DFT results

a regular Ge-Ge bond near the interface of GeO2 on Ge(001) (model 2), 0.0 Å into the Ge from interface 1, total charge 0, reaction: Ge-Ge + HF → Ge-F + H-Ge by r2SCAN meta-GGA (remark: one path at one site in one model; may include a change elsewhere in the stack; not checked against measurements) => initial-state energy relative to the isolated neutral site and gas-phase HF -0.33 eV, apparent reaction barrier measured from the isolated neutral site and gaseous HF 1.49 eV
GaAs, Cl substitutional on As (Cl_As), M_tot = 0 μ_B at q = +2, M_tot = 1 μ_B at q = +1 by HSE06 hybrid DFT (remark: one charge is never the lowest (negative U); such barriers missed their lab check, and real ones can be far lower) => classical electron capture barrier at charge +2 from the configuration coordinate diagram 0.01 eV